First-principles data

orthorhombic intermetallic Ca$_2$RhIr$_3$Sn$_4$ (C222) by HSE06 → DOS near E$_F$ (about ±0.4 eV) 0.389 states/eV per atom